DFT results

Task: estimate the GGA-PBEsol result for cubic AgMgCaN (F$\bar{4}$3m, #216).
Answer: cell volume per atom 16.8 Å3/atom

Task: estimate the GGA-PBEsol result for cubic ZrLu$_3$P$_4$ (Pm$\bar{3}$m, #221).
Answer: cell volume per atom 19.4 Å3/atom